Calculated properties

With r²SCAN+rVV10, we obtain for polar orthorhombic (Pca21) HfO2 with Mg on 3.12% of the cation sites and compensating vacancies on 1.56% of the O sites ((001) film at -3% biaxial strain, one quasi-random Hf31MgO63 cell) an effective coordination number of Mg of 5.6, a mean bond length of Mg of 2.077 Å, an effective coordination number of Hf of 6.7, a mean bond length of Hf of 2.104 Å, an effective coordination number of O of 3.4 and a mean bond length of O of 2.101 Å.

With r²SCAN+rVV10, we obtain for Mg-doped antipolar orthorhombic Pbca Hf0.5Zr0.5O2 with 3.12% Mg on the cation sites and 1.56% charge-compensating O vacancies on the O sites (clamped to the polar phase's (001) plane at 0% biaxial strain, in its own lowest orientation, one quasi-random Zr16Hf15MgO63 cell) an effective coordination number of Mg of 5.9, a mean bond length of Mg of 2.132 Å, an effective coordination number of Hf of 6.7, a mean bond length of Hf of 2.130 Å, an effective coordination number of Zr of 6.8 and a mean bond length of Zr of 2.151 Å.

Calculations on magnesium- and silicon-codoped wurtzite Al0.75Sc0.25N, with 4.17% and 4.17% of cation sites occupied, respectively (stress-free, one quasi-random Al32Sc12Si2Mg2N48 cell) with r²SCAN+rVV10 yield an effective coordination number of Mg of 4.0, a mean bond length of Mg of 2.058 Å, an effective coordination number of N of 3.7 and a mean bond length of N of 1.924 Å.

Calculations on t-phase ZrO2 (P42/nmc) with 3.12% Mg (cation-site basis) and 1.56% compensating O vacancies (O-site basis) (clamped to the polar phase's (001) plane at -3% biaxial strain, in its own lowest orientation, one quasi-random Zr31MgO63 cell) with r²SCAN+rVV10 yield an effective coordination number of Mg of 5.2, a mean bond length of Mg of 2.090 Å, an effective coordination number of Zr of 6.7, a mean bond length of Zr of 2.139 Å, an effective coordination number of O of 3.4 and a mean bond length of O of 2.138 Å.

With r²SCAN+rVV10, we obtain for perovskite SrHfO3:Mg,Nb (1 Mg_Hf + 2 Nb_Hf per 8 f.u.) (lowest arrangement found, stress-free, space group P-1) (remark: not checked against measurements) an effective coordination number of Mg of 5.9, a largest displacement of Mg from its ideal site of 0.00 Å, a mean bond length of Nb of 1.988 Å, a shortest bond of Nb of 1.949 Å, an effective coordination number of Nb of 6 and a largest displacement of Nb from its ideal site of 0.00 Å.

With r²SCAN+rVV10, we obtain for rock-salt MgO with 2 Ba for Mg in 16 formula units (one quasi-random cell, stress-free, space group Fmm2) (remark: not checked against measurements; the rock-salt cell is partly reconstructed) an effective coordination number of Mg of 4.9, a largest displacement of Mg from its ideal site of 0.56 Å and a largest displacement of O from its ideal site of 0.59 Å.

Calculations on magnesium- and hafnium-codoped wurtzite Al0.67Sc0.33N, with 4.17% and 4.17% of cation sites occupied, respectively (stress-free, one quasi-random Al28Sc16Hf2Mg2N48 cell) with r²SCAN+rVV10 yield an effective coordination number of Mg of 4.0, a mean bond length of Mg of 2.062 Å, an effective coordination number of N of 3.8 and a mean bond length of N of 1.961 Å.

With r²SCAN+rVV10, we obtain for Mg-substituted polar orthorhombic ZrO2 with Mg on 3.12% of cation sites and 1.56% of the O sites vacant to compensate it (stress-free, one quasi-random Zr31MgO63 cell) an effective coordination number of Mg of 5.5, a mean bond length of Mg of 2.107 Å, an effective coordination number of Zr of 6.7, a mean bond length of Zr of 2.143 Å, an effective coordination number of O of 3.4 and a mean bond length of O of 2.141 Å.

With r²SCAN+rVV10, we obtain for rock-salt MgO with 8 Ca for Mg in 16 formula units (one quasi-random cell, stress-free, space group P1) (remark: not checked against measurements) an effective coordination number of Mg of 5.8, a largest displacement of Mg from its ideal site of 0.12 Å and a largest displacement of O from its ideal site of 0.18 Å.